First-principles data

Hf2N (P42/mnm)
functional: HSE06 hybrid DFT
calculated bandgap energy: 0.00 eV

antiperovskite Li3SeH, ε_biax = +1% in the (111) plane, all other strains zero
functional: DD-RSH-CAM
calculated lowest direct band-gap energy E_dir: 5.496 eV

Li3MgCr2Pd18 (I4mm)
functional: SevenNet-0 (machine-learned potential)
remark: not the ground state
bulk modulus B: 134 GPa

SrTaNiAs2 (I-4m2)
functional: PBEsol+DMFT
largest local d moment surviving at long times in the paramagnet: 0.081 μ_B
largest instantaneous d-electron local moment: 0.991 μ_B
mass enhancement factor: 1.103

Y2PtAuGa4Al8 (I4/mmm)
functional: r2SCAN meta-GGA
average volume per atom: 18.4 Å³ per atom

TaCoNiAl5 (Pmm2), lattice fixed to that of TaNbNiAl5
functional: r2SCAN meta-GGA
bulk modulus B: 97 GPa

MnPt5 (Cmmm)
functional: MACE-MPA-0 (machine-learned potential)
bulk modulus B: 233 GPa

MoSe2 (C2/m)
functional: mBEEF
remark: doubtful: it includes the strain energy of another functional's geometry
ΔEf: -0.49 eV per atom
measured: MoSe2 (P63/mmc): formation enthalpy -234.4 kJ/mol (298 K, fluorine combustion calorimetry)

Zn3STe2 (C222), (001) plane strained biaxially by -2.25%
functional: MACE-MPA-0 (machine-learned potential)
average volume per atom: 23.1 Å³ per atom

SbVO4 (I41/a)
functional: PET-OMAD-S+D3(BJ) (machine-learned potential)
remark: without LO-TO splitting
ω_max(Γ): 772 cm^-1

V3MoCo3Al (P-6m2)
functional: DFT (PBEsol)
ΔEf: 0.02 eV per atom

Ta2OsIr2NiZn2 (C222), P-4m2 atomic arrangement
functional: r2SCAN meta-GGA
mean density of states in a window of roughly ±0.4 eV centred on EF: 0.421 states/eV per atom

C16H10HgN4S4 (C2), pressurized to 3 GPa
functional: r²SCAN+D3(BJ)
calculated lowest direct band-gap energy E_dir: 2.442 eV

CaIn2SiO6 (Cc)
functional: HSE12
calculated bandgap energy: 4.20 eV

NbTaCo3Ir (R3m)
functional: r2SCAN meta-GGA
remark: doubtful
lowest optical phonon frequency at Γ (imaginary shown as negative): 91.39 cm^-1

TaGe (Cmmm)
functional: r2SCAN meta-GGA
volumetric mass density: 10.91 g/cc
average distance from each atom to its closest neighbor: 2.596 Å
unit-cell parameter a: 2.915 Å
cell parameter along the b axis: 5.100 Å
c lattice constant: 5.191 Å
mean bond length between the Ta site and its 4 nearest neighbours: 2.755 Å

SrCaCuO2F2 (Cmcm)
functional: PBEsol+DMFT
largest instantaneous d-electron local moment: 0.816 μ_B

Au3TaSe4 (P-43m)
functional: HSE06 hybrid DFT
calculated bandgap energy: 1.26 eV

WCl3Br (C2/m), pressurized to 1 GPa
functional: HSE06+D3
calculated lowest direct band-gap energy E_dir: 1.337 eV

HfSi3C4 (Amm2), ordered Imm2 structure with 42% unlike-atom pairs
functional: r2SCAN meta-GGA
ΔEf: -0.17 eV per atom

Ni7Au2 (P-62m)
functional: HSE06 hybrid DFT
remark: doubtful
average volume per atom: 13.4 Å³ per atom

SrRu2O6 (P-31m)
functional: r2SCAN meta-GGA
average volume per atom: 13.7 Å³ per atom

Be2Mg3Se2Te3 (R3m), (0001) plane strained biaxially by -2%
functional: HSE06 hybrid DFT
calculated lowest direct band-gap energy E_dir: 2.123 eV
directional harmonic mean hole mass ⟨1/mh*⟩⁻¹: 0.453 m0
strain energy: 5.949 meV atom⁻¹
mean in-plane stress (negative in compression): -1.888 GPa

Sc5Zn4Al (P4/mmm)
functional: WC
mean density of states in a window of roughly ±0.2 eV centred on EF: 0.838 states/eV per atom